First-principles data

Crystal	Symmetry	Case	Method	Result
PbCdO2	Pnma	at 8 GPa	DFT-PBEsol	lowest optical phonon at the zone centre (negative if imaginary) 33.20 cm⁻¹; mean electronic relative permittivity 8.045; long-wavelength refractive index (mean over directions) 2.836
HgRb2GeSe4	No. 121	-1% (100) biaxial strain	DFT-HSE06	calculated band gap 2.48 eV